With r²SCAN+rVV10, we obtain for Ti2Bi (I4/mmm) (remark: the magnetic order is undecided) a maximum atomic magnetic moment μ_max of 1.22 μ_B, a volume magnetization μ0M of 0.00 T, a magnitude of the spin polarization at the Fermi level of 0.00 % and an energy of the lowest non-ferromagnetic order relative to the ferromagnetic state of -47 meV per magnetic atom. With DFT-r2SCAN, we obtain for iron cobalt hydride (FeCoH) (No. 10) (remark: the magnetic order is undecided) a maximum atomic magnetic moment μ_max of 3.11 μ_B, a volume magnetization μ0M of 1.93 T, a magnitude of the spin polarization at the Fermi level of 41 % and an energy of the lowest non-ferromagnetic order relative to the ferromagnetic state of 0.0 meV per magnetic atom.